DFT results

The (010) surface of Hf3TiN2 in Amm2 (15.0 Å film) was studied in PBEsol, where its density of states N(E) averaged over approximately E_F ± 0.2 eV equals 0.696 states/eV per atom.

Within PBE, rhombohedral Ga3Sc5O12 in R3 is found to have a bulk modulus B_0 of 173 GPa.

Within HSE06+D3(BJ), the neutral V(Te) defect in trigonal Zn3MgS3Te in P3m1 (32-atom cell) is found to have a calculated largest spacing between adjacent energy levels near the Fermi level of 1.523 eV and a calculated HOMO-LUMO gap of 1.523 eV.

orthorhombic Al2In3As2Sb3 in Imm2 was studied in PBE+D3(BJ), where its calculated VBM–CBM gap equals 0.00 eV.

Within PBEsol, trigonal MoWC in P3m1 is found to have a bulk modulus B_0 of 313 GPa.

Within rVV10, rhombohedral GeSb2SeTe3 in R3m (remark: doubtful: it includes the strain energy of another functional's geometry) is found to have an E_form of -0.12 eV atom⁻¹.

Within PBE, a neutral As interstitial in In2GaPAs2 in P3m1 (24-atom cell) is found to have a largest host-atom relaxation distance of 0.946 Å.

A sheet of GaAlSeS was studied in PBE (remark: doubtful), where its ionization potential (IP) equals 5.31 eV.

Within LDA, the neutral V(Cl) defect in rhombohedral CrCl3 (32-atom cell) (remark: doubtful) is found to have a net spin magnetic moment per cell of 0.036 μB and a maximum spin magnetic moment on a single atom of 3.139 μB.

The (11-20) face of trigonal AlGa2P2As in P3m1 (3.9 Å film) was studied in rSCAN, where its ionization potential (IP) equals 5.92 eV.

A sheet of monoclinic ZrHfS4 in C2/m (2 layers) was studied in rev-vdW-DF2, where its cleavage energy equals 0.33 J/m^2.

The (110) face of cubic RuMoSi in F-43m (4.1 Å film) was studied in LDA (remark: doubtful: it includes the strain energy of another functional's geometry), where its E_surf equals 2.77 J/m^2.